nickel monoaluminide (Pm$\bar{3}$m), He bound to the Ni vacancy, He coordinated by 8 Al and 6 Ni by RPBE on rescaled r2SCAN geometries (remark: not checked against measurements) => binding energy of interstitial helium to the vacancy excluding ZPE (positive for attraction) 2.92 eV, trapping energy of interstitial helium at the vacancy (positive if trapping is favourable, including r2SCAN zero-point energy) 2.92 eV
gas-phase dissociative ionization e⁻ + Co(CO)(NO)(NCMe) → Co(CO)(NCMe) + NO⁺ + 2 e⁻, NCMe: acetonitrile by CCSD(T)//ωB97X-D3(BJ) (remark: not checked against measurements; some of this molecule's thresholds have a large triples correction; spin-contaminated) => thermochemical reaction threshold ΔE(0 K) 10.84 eV
clean GaSb(110), neutral P atom on Sb's site, 1.58 nm² cell by RPBE//r2SCAN+rVV10 (remark: r2SCAN+rVV10 missed its lab check) => segregation energy from the sixth atomic layer to the top atomic layer, negative if favourable 0.21 eV, total-energy difference E$_{2nd}$ layer − E$_{6th}$ layer -0.05 eV, segregation energy, 6th atomic layer → 3rd atomic layer (negative = favourable) 0.09 eV, ΔE$_{seg}$ (L6 → L4), <0 favourable -0.01 eV
a-InGaO (In:Ga = 2:1), O atom (bonded to 3 In and 1 Ga at 1.85 to 2.57 Å), non-defective cell, melt-quench realization 5 by LAK on r2SCAN geometries (remark: such values missed their lab check; a learned potential made the glass) => C_Q(¹⁷O) -2.18 MHz
zircon (ZrSiO$_4$), Si vacancy, net magnetization 1 μB (q = -1), 0 μB (q = -2), metastable geometry for q = -1 by hybrid DFT (HSE06) (remark: one charge is never the lowest (negative U); from an extrapolated curve; such barriers missed their lab check, and real ones can be far lower) => height of the crossing point above the initial-state minimum in the configuration coordinate diagram, hole capture at q = -2 0.38 eV
rearranged, fluorinated ($\bar{1}$11) surface of monoclinic HfO$_2$ with fluorine on it, after adsorbing 4.6 molecules of HF per square nanometer, in-plane supercell area: 1.31 nm2 by r2SCAN+rVV10 (remark: a rebuilt layer, which a real surface needn't reach; from a provisional projection) => mean F-Hf ICOHP for added F bonded to 2 Hf -4.30 eV, ICOBI bond index of the F–Hf bonds, averaged over added F with Hf coordination number 2 0.43
gallium(III) nitride, Zn–Be defect pair (Zn$_\text{Ga}$–Be$_\text{Ga}$), most stable configuration of each charge state by DFT (r2SCAN) (remark: not checked against measurements) => lowest principal value of the elastic dipole tensor for q = -1, E$_F$ = E$_{VBM}$ (positive = expansive) -10.7 eV, intermediate principal component of the defect elastic dipole in charge state -1, Fermi energy at the valence-band maximum, positive for a defect that expands the host -6.7 eV, largest principal value of the elastic dipole tensor in charge state -1 with the Fermi level at the VBM (positive for lattice expansion) -3.4 eV
clean rutile TiO$_2$(110), ordered monolayer of the carboxylic acid C9H18O2 (R-COOH → RCOO* + H*, R = octyl, H* on a surface anion), Γ = 3.49 molecules nm⁻², 2/cell by BEEF-vdW on rev-vdW-DF2 geometries (remark: this kind of calculation missed its lab check; sensitive to the slab's thickness; such changes were mostly too negative) => ΔΦ (vacuum level shift, no band bending) -1.26 eV
reaction HCl* → Cl* + H* on Si-terminated MnP-type RhSi(011) (axes b < a < c) precovered with 8.8 Cl per nm², periodic surface cell of 1.58 square nanometres by rev-vdW-DF2 (remark: this method missed its lab check on clean surfaces' barriers; the saddle has no imaginary mode on a rigid slab; any barrier to entering the layer is left out) => transition-state energy referenced to the vapour-phase reactant 0.23 eV
hydroxylated (101) face of α-cristobalite SiO$_2$ with 4.9 OH nm⁻² present as single silanols, band of the O-H stretch of weakly hydrogen-bonded OH bonded to Hf and Si (one mode per cell) at the reacting site after the step O-HfBr3* + NH3 → O-HfBr2(NH2)* + HBr (earlier: HfBr4 binds at O-H and loses Br as HBr), slab model with a cell area of 1.6 nm² by DFT-PBEsol (remark: another conformer than in r2SCAN+rVV10; the product may have lower forms) => average length of the bonds undergoing the stretching vibration 0.985 Å
purple gold (Fm$\bar{3}$m), Al-site Y, chemical potentials bounded by the elemental phases or spontaneous vacancy formation, competing compounds not considered by PBEsol on r2SCAN geometries (remark: not checked against measurements; may not be converged with the cell's size) => heat of solution of bulk yttrium at the Au-rich limit -0.17 eV, heat of solution of bulk yttrium at the Al-rich limit 0.50 eV
amorphous In-Zn oxide (In:Zn = 5:1), In atom (bonded to 7 O at 2.10 to 2.53 Å), defect-free, quenched sample 6 by LAK on r2SCAN geometries (remark: such values missed their lab check, which had only other elements; a learned potential made the glass) => C_Q (e²qQ/h) of ¹¹⁵In -272 MHz
zinc-blende InP (F-43m), vacancy on P's site, charge +1 by HSE06 (partly with r2SCAN force constants) + T-matrix (remark: not checked against measurements; the defect's scattering is probably a little low; a charged defect's resonance can depend on the cell's size; a lower structure may have been missed; this charge state may not be the stable one) => minimum resonant phonon-scattering frequency, sharp or broad, from the phase shifts δ(ω) 1.1 THz
the reactant complex of the gas-phase abstraction Sc(N(CH3)2)3 + O → Sc(CH3NCH2)(N(CH3)2)2 + OH, triplet by r2SCAN-D4//ωB97X-D3(BJ) (remark: not checked against measurements) => enthalpy change from the free reactants at 298 K -281.6 kJ/mol
Si$_3$H$_8$* → SiH$_3$SiH$_2$* + SiH$_3$* on Si-terminated NbSi$_2$(10$\bar{1}$2) with 7.8 CH$_3$ nm⁻² preadsorbed, periodic surface cell of 1.53 square nanometres by rev-vdW-DF2 (remark: this method missed its lab check on clean surfaces' barriers; the surface itself rearranges; the layer rearranges into a higher form than its reference, and a lower one may exist; the saddle has no imaginary mode on a rigid slab; may include a further rebuilding of the surface; further bonds break past the saddle) => activation energy of the reverse reaction from the separately adsorbed products 1.66 eV
zinc-blende GaAs (F-43m), Na on Ga's site, net spin 1 μB at charge -1 and 0 μB at charge -2 by DD-r2SCAN => (1-/2-) CTL above the VBM 0.52 eV, (1-/2-) CTL below the CBM 0.83 eV